Calculated properties

crystal  space group  case  functional  remark  calculated energy band gap [eV]
monoclinic Br4HgPbTl2  C2/m  -0.5% biaxial strain in the (100) plane  DD-PBE0  -  2.66
rhombohedral CSi5  R32  -1% biaxial strain in the (0001) plane  DFT-HSE06  -  0.78
hexagonal AuLuSi  P-6m2  +2.25% uniaxial strain along [0001]  DFT-HSE06  -  0.00
triclinic C4H15B11Br6Si  P-1  -  DD-RSH-CAM  -  6.71
CCl3F  Pnma  at 6 GPa  r²SCAN+D3(BJ)  -  5.15
monoclinic BiCaF6  C2/m  -  r²SCAN+D4  -  0.00
monoclinic BiTaTe4  C2/m  -  HSE06+D3(BJ)  -  0.00
orthorhombic Co3Mn3Ni2  Immm  -  DFT-HSE06  doubtful: the cell isn't fully relaxed  0.00